Simulation summary

Within SevenNet-l3i5 (machine-learned potential), tetragonal SnFe2V (#139) ((100) in-plane biaxial strain of +1.5%) (remark: doubtful) is found to have a total energy per atom referenced to zero strain of 1.990 meV per atom and a ⟨σ_∥⟩ (tension positive) of 1.643 GPa.
Within DFT-PBE, tetragonal ordered CdS0.5Te0.5 (#115) is found to have an electron band mass of 0.06 m_0.